PBEsol+DMFT predicts that orthorhombic MnFeCoSn in Pmmm has a largest paramagnetic-state d-shell local moment at long times of 3.119 μB and a largest instantaneous d-shell magnetic moment of 3.361 μB. r²SCAN+rVV10 predicts that Pt3Si2 in R-3m (on the lattice of Co3Si2) has a density of states N(E) averaged over approximately EF ± 0.2 eV of 0.289 states/eV per atom. r2SCAN meta-GGA gives orthorhombic Ba4SiGeO8 in Pmn21 (16 GPa) (remark: without LO-TO splitting) a maximum zone-center phonon frequency (no LO-TO splitting) of 985 cm⁻¹. HISS+SOC gives PtZnAgSb in F-43m a calculated energy gap of 0.00 eV. HSE06 hybrid DFT gives tetragonal LuZnNO in P4/mmm (remark: without LO-TO splitting) a maximum zone-center phonon frequency (no LO-TO splitting) of 578 cm⁻¹. DFT-LDA gives rhombohedral nickel(II) selenide in R-3m (at the lattice parameters of NiTe) a lowest optical phonon frequency at Γ (imaginary shown as negative) of 89.72 cm⁻¹. PET-OMAD-S (machine-learned potential) predicts that monoclinic Sn3Ge3SiC in Pm has an E_form of 0.39 eV atom⁻¹. vdW-DF-C09 predicts that trigonal BaIrSiO6 in P312 (+2% [11-20] uniaxial strain, lateral dimensions fixed) has a magnetic moment of 0.14 Bohr magnetons per atom. vdW-DF-cx gives orthorhombic InAlN2 in Pmc21 (-1.6% (010) biaxial strain) a calculated minimum direct band gap of 1.407 eV. Measurements on Al0.5In0.5N (alloy, wurtzite, P63mc) find an optical gap of 2.56 eV (film, sputtered on sapphire, degenerate n-type 10^20-10^21 cm-3, Burstein-Moss shifted). r2SCAN meta-GGA gives Ba3Al4O9 in R-3m a calculated energy gap of 4.74 eV. DFT (PBEsol) predicts that tetragonal CoNi3Ga4Ge4 in I-42m has a bulk elastic modulus of 121 GPa. r²SCAN0 predicts that HgZnSe2 in R3m has an average volume per atom of 25.7 A^3/atom.